According to binary-encounter-Bethe (BEB) theory on G0W0 levels//ωB97X-D3(BJ), gaseous WEtCl5 (name: pentachloro(ethyl)tungsten) (remark: not checked against measurements) has a total electron-impact ionization cross section at 12 eV of 0.698 Å², a total electron-impact ionization cross section at 15 eV of 4.16 Å², a total electron-impact ionization cross section at 20 eV of 11.2 Å², a total electron-impact ionization cross section at 30 eV of 20.5 Å², a total electron-impact ionization cross section at 50 eV of 27.4 Å² and a total electron-impact ionization cross section at 70 eV of 28.5 Å².
According to PBEsol ΔSCF on r²SCAN+rVV10 geometries, a surface O atom (bonded to 2 Ti, and to Si of the adsorbate; 1.1 Å below the adsorbate-free surface's top heavy atom) beside intact adsorbed SiF4 on hydroxylated anatase TiO2(001) surface (4.7 terminal OH/nm²) (adsorption density 0.78 nm⁻²) (remark: its lab check passed, but had no case like this; the real surface's full reconstruction is left out) has an O 1s core ionization energy (relative to the vacuum level of the surface with no adsorbate, calibrated using one experimental peak) of 536.84 eV and an O 1s binding energy shift relative to the substrate peak of 1.15 eV.
At the RPBE level, diffusive transport of iridium in the bulk of rhodium (remark: the same calculation in r2SCAN missed its lab check) shows an energy of substitutional Ir relative to the lowest-energy Ir configuration there of 0.00 eV and an energy of substitutional Ir paired with an Rh-site vacancy, relative to the lowest-energy Ir state there of 1.67 eV.
According to rev-vdW-DF2, an ordered monolayer of the phosphonic acid C12H24F3O3P (R-PO(OH)2 → RPO3H* + ½ H2, R = 12,12,12-trifluorododecyl) on bare Ag(111) (4.63 molecules per nm², 1 per cell) has a total number of gauche linkages in the tails of 0 per cell, an average number of bonds to the surface of 3 per molecule and a mean O_ads–Ag_surf bond length of 2.40 Å.
At the DD-r²SCAN level, the As–S complex (As(Si)–S(C)) in 4H-carborundum (lowest-energy configuration for each charge state) (remark: the pair may not be bound; not checked against measurements) shows a minimum principal component of the elastic dipole tensor, charge state +2, Fermi level at the valence band maximum (positive for expansion) of 15.5 eV, an elastic dipole P_mid (intermediate eigenvalue, positive for outward expansion of the crystal), charge +2, E_F = VBM of 21.4 eV and a largest principal value of the elastic dipole tensor in charge state +2 with the Fermi level at the VBM (positive for lattice expansion) of 21.4 eV.
According to ωB97M-V/SMD//B3LYP-D4, the first intermediate in the aqueous oxidation of the Si-Si bond of Si(OH)3-SiH(SiH3)2 (a cluster model of silicon) by H2O2 (3 further explicit waters, etchant at 1 mol/L, multistep oxidation; at this point: adduct) has a Si-Si WBO (bond to leaving group) of 0.84, a net atomic charge of the silicon centre from intrinsic atomic orbitals of 1.54 e and a net atomic charge of the leaving Si from IAO population analysis of -0.09 e.
At the r²SCAN+rVV10 level, Ho-doped polar orthorhombic HfO2 (Pca2₁) with Ho on 6.25% of cation sites and charge-compensating vacancies on 1.56% of O sites (mechanically free, single Hf30Ho2O63 SQS, monodomain, long axis as 1, polarization as 3, sign of P taken from the fluorite reference) shows a frozen-ion piezoelectric stress coefficient e33 of 0.58 C/m2, an internal-strain term of e33 of -1.93 C/m2 and a frozen-ion elastic constant C33 of 444 GPa.
According to ωB97M-V/SMD//B3LYP-D4, the aqueous cleavage of the Si-N bond of Si(CH3)(NH2)2-NHSiH3 (a cluster model of SiCN) by H2F3⁻ (3 further explicit waters, etchant at 1 mol/L, associative path) (remark: this method missed its lab check) has a ΔE_elec of the adduct intermediate Int3 vs. separated reactants of -154.3 kJ mol⁻¹, an electronic energy change from the separated reactants to the fourth transition state (transfer of hydrogen) of -121.2 kJ mol⁻¹, an electronic energy of INT4 (adduct) relative to the separated reactants of -123.6 kJ mol⁻¹, a hydrogen-transfer TS5 electronic energy relative to separated reactants of -110.0 kJ mol⁻¹, an electronic energy of adduct intermediate I5 measured from the separated-reactant limit of -125.6 kJ mol⁻¹ and a ZPE-uncorrected electronic energy of TS6 relative to separated reactants, Si-N breaking of -114.1 kJ mol⁻¹.
According to LDA on r²SCAN+rVV10 geometries, Si dopant on the Ga sublattice at the (11-20)-plane 180° domain wall in wurtzite GaN (armchair domain wall, defect charge +1, wall area per defect 114 Å², moving as a flat plane) (remark: not checked against measurements) has a domain-wall motion barrier without the defect, for the same wall area of 2.277 eV.
At the PBEsol on r²SCAN geometries level, an Os interstitial defect (Os(i)) in AlTiN2 (I4_1/amd, tetragonal) (chemically ordered alloy) (remark: not checked against measurements) shows a dissolution energy of Os, referenced to bulk Os of 10.41 eV.
According to r²SCAN, Nb replacing Zn (Nb(Zn)) in zinc(II) selenide has a Nb–Se nearest-neighbour bond length for charge +1 of 2.56 Å, an off-centre displacement of the Nb atom at charge +1 of 0.06 Å, a Nb–Se nearest-neighbour bond length for charge 0 of 2.57 Å and an off-centre displacement of the Nb atom at charge 0 of 0.18 Å.
According to r²SCAN ΔSCF on r²SCAN+rVV10 geometries, a C atom (in CO; bonded to O, and to 3 Pd of the surface) of the adsorbed product of the step CoCp(CO)2 → Co(C5H5)(CO)* + CO* on bare Pd(111) (coverage 0.95 per nm²) (remark: not checked against measurements; may be in another magnetic state; the product may have lower forms) has a C 1s binding energy shift vs. C bound to O and Co in gaseous CpCo(CO)2 (adsorbate-free surface's work function added) of -1.97 eV, an initial-state part of the C 1s shift (relative to C bonded to O and Co in gaseous CoCp(CO)2, after adding the adsorbate-free surface's work function) of 0.95 eV and a final-state (screening) part of the C 1s shift (relative to C bonded to O and Co in gaseous CoCp(CO)2, after adding the adsorbate-free surface's work function) of -2.92 eV.